ordered In$_{0.8}$Ga$_{0.2}$As in Imm2 by PET-OMAD-S (machine-learned potential) => formation energy -0.21 eV per atom
cubic double perovskite Ba$_{2}$CaMoO$_{6}$, under 3 GPa by PBE0@PBE => computed smallest direct gap 4.774 eV